First-principles data

Al₅Co₂Ti in P2/m, No. 10 | DFT-HSE06 | formation enthalpy: -0.1 eV atom⁻¹
Ga₃InBAs₅ in R3m, No. 160, at 4 gigapascals | DFT-r2SCAN | ΔV/V0: -4.755 %
In₄GaAsSb₄ in Cm, No. 8 | DFT-r2SCAN | atomic volume: 33 Å³ per atom
TiLu₃O in P4/mmm, No. 123, using the Gd₃TiO cell parameters | DFT-HSE06 | N(E) within ~0.4 eV of EF: 0.591 states/eV per atom | spin polarisation in the vicinity of the Fermi level: -40.10 % | maximum site-projected spin moment: 1.953 μB
UCa₂P₂O₁₀ in C2/m, No. 12 | DFT-PBEsol | computed minimum vertical band gap: 2.064 eV
TiCoFe4 in F-43m | PET-OMat-S (machine-learned potential) | bulk modulus: 161 GPa
NaRbFrSb in P3̄m1, No. 164 | DFT-PBEsol | lowest optical phonon frequency at Γ (imaginary shown as negative): 30.16 cm⁻¹
PtSe in R3̄m, No. 166 | optPBE-vdW | N(E) within ~0.2 eV of EF: 0.572 states/eV per atom | ⟨vF⟩: 6.021 10⁵ m/s